First-principles data

With r²SCAN with semicore states, we obtain for an O atom (bonded to 1 In and 2 Ga at 1.84 to 2.14 Å) in amorphous-phase InGaZnO₄ (quenched structure 7, no defects) (remark: such values missed their lab check; a learned potential made the glass) an electric quadrupole coupling constant C_Q of the O-17 nucleus of 3.85 MHz. With r²SCAN+rVV10, we obtain for ZrCl₄ on substrate-free graphene (molecular adsorbate, areal density 0.77 nm⁻²) a total Bader charge summed over the adsorbate atoms, net of nuclear charge of -0.01 e and a ΔΦ of 0.10 eV. With HSE06 ΔSCF on r²SCAN geometries, we obtain for an O atom (neighbours Ga at 2.00 Å (which has 5 O), In at 2.09 Å (5 O), In at 2.16 Å (6 O), In at 2.44 Å (7 O)) in a-In-Ga-O (cation ratio In:Ga = 2:1) (quenched structure 2, no defects) (remark: not checked against measurements; a learned potential made the glass) an O 1s BE shift vs. mean O BE of the defect-free film of -0.49 eV. Calculations on the 19 O atoms (those within 4 Å of the defect) at an O vacancy holding one H (charge -1; as H on metal; the missing O was bonded to 3 In and 1 Zn; nearest metals In at 1.7 Å, In at 2.0 Å, In at 2.3 Å, In at 3.5 Å and In at 3.9 Å) in amorphous 10:1:1 indium-gallium-zinc oxide with DFT (r2SCAN) (remark: not checked against measurements; a learned potential made the glass; it may ionize in a larger cell; metals trap two of the electrons, and in HSE06 such forms are almost never as stable as charge +1; without the cell's charged background, about 0.2 eV higher per unit of positive charge) yield a mean initial-state ΔEB(O 1s) relative to the same atoms with no defect of -0.01 eV. With HSE06 ΔSCF on r²SCAN geometries, we obtain for aluminum incorporated on the germanium sublattice in argutite (germanium dioxide) (charge -1, atom: Ge with 6 O at 1.85 to 1.91 Å, 2.8 Å from the defect) (remark: such values missed their lab check) a Ge 2p core-electron binding energy shift (ΔCEBE) relative to the pristine lattice of -0.43 eV. Calculations on V on Mo (substitutional) in a freestanding 2H-MoS₂ monolayer with rev-vdW-DF2 (remark: a lower bound, as the guest's own compounds aren't counted; not checked against measurements) yield a defect formation energy in the neutral charge state, Mo-rich limit, bulk bcc V as the V reservoir of 0.31 eV and a defect formation energy in the neutral charge state, S-rich limit, bulk bcc V as the V reservoir of -2.36 eV. Calculations on atomic I adsorbed on Si-terminated CoSi2(111) precovered with 7.2 I per nm² (in-plane cell area 1.12 nm²) with rev-vdW-DF2 yield a q_Bader(ads) of -0.28 e, a Δφ on adsorption of 0.17 eV and a top harmonic vibrational frequency of the adsorbed species of 119 cm^-1. With r²SCAN+rVV10, we obtain for a shorted capacitor of tetragonal (P4mm) PbTiO3 (001) between TiN(001) electrodes (16 cation planes thick, ending in TiO2 below and PbO above, rock-salt TiN strained to fit the film, abrupt single-domain model, polarized toward the top interface, planes counted from the interface that the polarization points away from) (remark: not checked against measurements; the electrode is strained by up to 8.1%) an out-of-plane polar off-centering of cations relative to anions in cation plane 7 of 0.34 Å, an out-of-plane polar off-centering of cations relative to anions in cation plane 8 of 0.45 Å, an out-of-plane polar off-centering of cations relative to anions in cation plane 9 of 0.33 Å, an out-of-plane polar off-centering of cations relative to anions in cation plane 10 of 0.43 Å, an out-of-plane polar off-centering of cations relative to anions in cation plane 11 of 0.31 Å and an out-of-plane polar off-centering of cations relative to anions in cation plane 12 of 0.40 Å. Calculations on an O atom (bonded to 3 In; 2.77 Å from the defect) at an O vacancy holding one H (charge +1; as H on metal; the missing O was bonded to 1 In and 2 Ga; nearest metals Ga at 1.8 Å, Ga at 2.2 Å, In at 2.3 Å, In at 3.2 Å and Ga at 3.2 Å) in amorphous In-Ga oxide (In:Ga = 3:1) with DFT (r2SCAN) (remark: such values missed their lab check; a learned potential made the glass) yield an electric quadrupole coupling constant C_Q of the O-17 nucleus of 5.93 MHz and an electric-field-gradient (EFG) asymmetry η of 0.35. Calculations on CH₂CHC on a ScSi(010) surface terminated by both Sc and Si atoms (indexed with c < a < b) with optB88-vdW//rev-vdW-DF2 (remark: the same calculation in rev-vdW-DF2 missed its lab check) yield a formation energy referenced to gas-phase CH₄ and H₂ of 3.15 eV. Calculations on the gas-phase ligand exchange Ti(N(CH3)2)4 + Al(CH3)3 → Ti(N(CH3)2)3(CH3) + Al(N(CH3)2)(CH3)2 with transition-state theory with Eckart tunneling on PW6B95-D3(BJ)//ωB97X-D3(BJ) (remark: not checked against measurements; overstated, as the saddle lies below the reactants) yield a log10(k∞/cm³ molecule⁻¹ s⁻¹) at 100 °C of -16.0, a log10(k∞/cm³ molecule⁻¹ s⁻¹) at 200 °C of -16.0, a log10(k∞/cm³ molecule⁻¹ s⁻¹) at 300 °C of -15.9 and a log10(k∞/cm³ molecule⁻¹ s⁻¹) at 400 °C of -15.8. Calculations on the gas-phase reaction P(OSiMe3)3 → P(OSiMe3)2 + OSiMe3 with ωB97M(2)//PBE0-D3(BJ) (remark: not checked against measurements) yield a bond dissociation enthalpy, ΔH_298 of 460.4 kJ mol⁻¹. Calculations on Si-doped polar orthorhombic HfO₂ (Pca2₁) with Si on 6.25% of cation sites (epitaxially strained to the (111) plane of the polar phase at -2% biaxial strain, in its own lowest-energy orientation, single Hf₃₀Si₂O₆₄ SQS) with HSE06 on r²SCAN+rVV10 geometries (remark: not checked against measurements) yield a highest occupied energy level vs. that of the ferroelectric Pca2_1 film, aligned on the anions of -0.01 eV and a conduction-band-minimum shift from the polar Pca21 film's value, anion-aligned of 0.00 eV. With LAK on r²SCAN geometries, we obtain for a Ga atom (neighbours O at 1.83, 1.85, 1.92 and 1.97 Å; nearest metal Ga at 2.85 Å; 4.82 Å from the defect) at an O vacancy holding one H (charge 0; as H on metal; the missing O was bonded to 3 Ga; nearest metals Ga at 1.9 Å, Ga at 2.0 Å, Ga at 2.4 Å, Ga at 3.4 Å and Ga at 3.6 Å) in amorphous Ga2O3 (remark: a learned potential made the glass; it may ionize in a larger cell; this form is never the stable one in HSE06) a s-orbital spin population in the atom's PAW sphere of 0.018 electrons, a spin-up minus spin-down p occupancy of the atom's PAW sphere of 0.006 electrons and a d contribution to the atomic spin moment inside the PAW sphere of 0.001 electrons. Calculations on La5Ni6In11 in Cmmm (r2SCAN structure, axes c < a < b) with r²SCAN + spin-orbit coupling + Boltzmann transport with a constant relaxation time (remark: the same calculation in r2SCAN missed its lab check on Hall coefficients for a constant mean free path; so anisotropic that a polycrystal's value can lie far from the mean) yield a weak-field ordinary Hall coefficient at 295 K with the magnetic field along the a axis of -1.23 ×10⁻¹⁰ m³/C, an initial slope dρ_H/dB of the ordinary Hall resistivity for B ∥ b at 295 K (negative if electron-like) of 14.8 ×10⁻¹⁰ m³/C, a low-field ordinary Hall coefficient RH at 295 K for B ∥ c of -3.73 ×10⁻¹⁰ m³/C and an orientation-averaged normal Hall coefficient at 295 K (low field, negative for n-type conduction) of 3.30 ×10⁻¹⁰ m³/C. Calculations on a recoiling O atom in magnesium oxide (MgO) in Fm3̄m (one simulation of a primary knock-on atom with 6 bonds to magnesium, 0 K cell of 184 atoms, launched with 74 eV roughly 3° off [211] and 33° from head-on toward a bonded neighbor, launch line passing 1.1 Å from the magnesium atom 1.8 Å ahead) with r²SCAN molecular dynamics (remark: the pseudopotentials are a few % off in the closest collision) yield an E_pot(t = 28.02 fs) − E_pot(perfect crystal) of 37.77 eV, an E_pot(t = 41.25 fs) − E_pot(perfect crystal) of 43.56 eV, an E_pot(t = 63.28 fs) − E_pot(perfect crystal) of 48.39 eV, an E_pot(t = 94.7 fs) − E_pot(perfect crystal) of 41.45 eV, an E_pot(t = 140.41 fs) − E_pot(perfect crystal) of 38.00 eV and an E_pot(t = 208.88 fs) − E_pot(perfect crystal) of 28.55 eV.